{"formula": "CdZnSSe", "sg": "Cm, no. 8", "xc": "DFT-r2SCAN", "shortest distance from Se to its first shell of neighbours [Å]": 2.460, "longest distance from Se to its first shell of neighbours [Å]": 2.659}